Ru2RhAl3 (space group P4/mmm, #123) / PBEsol / density of states N(E) averaged over approximately E_F ± 0.2 eV 0.642 states/eV per atom
(110) Sc2RhPd surface (space group P4/mmm, #123), 6.8 Å thick film / HSE06 (remark: doubtful) / density of states N(E) averaged over approximately E_F ± 0.2 eV 0.436 states/eV per atom
(101) W3RuIr2 surface (space group P4/mmm, #123), 8.0 Å thick film / r2SCAN+SOC / density of states N(E) averaged over approximately E_F ± 0.2 eV 0.896 states/eV per atom
(100) Hf2IrSi2 surface (space group P4/mbm, #127), 9.3 Å thick film / r²SCAN (remark: doubtful) / density of states N(E) averaged over approximately E_F ± 0.2 eV 0.344 states/eV per atom
MnNi5Zn6 (space group Immm), (001) surface, 11.3 Å film / HSE06 / density of states N(E) averaged over approximately E_F ± 0.2 eV 0.280 states/eV per atom / spin polarization near the Fermi level -7.70 % / maximum site-projected spin moment 4.019 μB
IrRh (space group Pmmn, #59) / HSE06 / density of states N(E) averaged over approximately E_F ± 0.2 eV 0.842 states/eV per atom
(11-20) LaPdAuAg surface (space group R3m, #160), 11.5 Å thick film / PBEsol / density of states N(E) averaged over approximately E_F ± 0.2 eV 0.467 states/eV per atom
MgZnBi (space group C2/m, #12), two-dimensional crystal, 2-layer slab / HSE06+D3(BJ) / density of states N(E) averaged over approximately E_F ± 0.2 eV 0.156 states/eV per atom
(100) YFeIrSi2 surface (space group I-4m2, #119), 4.0 Å thick film / HSE06 / density of states N(E) averaged over approximately E_F ± 0.2 eV 0.487 states/eV per atom / spin polarization near the Fermi level -16.26 % / maximum site-projected spin moment 3.039 μB
(100) YNiP2 surface (space group I-4m2, #119), 7.5 Å thick film / r²SCAN / density of states N(E) averaged over approximately E_F ± 0.2 eV 0.523 states/eV per atom
BaCaIrGa (space group R3m), (11-20) surface, 8.6 Å film / SOGGA / density of states N(E) averaged over approximately E_F ± 0.2 eV 0.656 states/eV per atom
(001) Co8Al surface (space group I4/mmm, #139), 5.2 Å thick film / r²SCAN / density of states N(E) averaged over approximately E_F ± 0.2 eV 0.593 states/eV per atom / spin polarization near the Fermi level -42.78 % / maximum site-projected spin moment 1.973 μB
Ti2VSi3 (space group Amm2), (010) surface, 9.3 Å film / PBEsol / density of states N(E) averaged over approximately E_F ± 0.2 eV 0.794 states/eV per atom
LaHfGe3 (space group P63/mmc, #194) / PBEsol / density of states N(E) averaged over approximately E_F ± 0.2 eV 0.232 states/eV per atom / shear modulus (VRH average) 63.02 GPa / E_Hill 155.9 GPa / elastic constant C11 195.3 GPa / elastic constant C12 66.01 GPa / elastic constant C13 50.56 GPa
Co2NiCu (space group P3m1), (11-20) surface, 6.2 Å film / HSE06 / density of states N(E) averaged over approximately E_F ± 0.2 eV 0.239 states/eV per atom / spin polarization near the Fermi level -13.37 % / maximum site-projected spin moment 2.145 μB
CoCu3 (space group P-6m2, #187) / r2SCAN-L / density of states N(E) averaged over approximately E_F ± 0.2 eV 0.530 states/eV per atom / mean magnitude of the group velocity on the Fermi surface 5.109 10⁵ m/s / spin polarization near the Fermi level -39.86 % / maximum site-projected spin moment 1.650 μB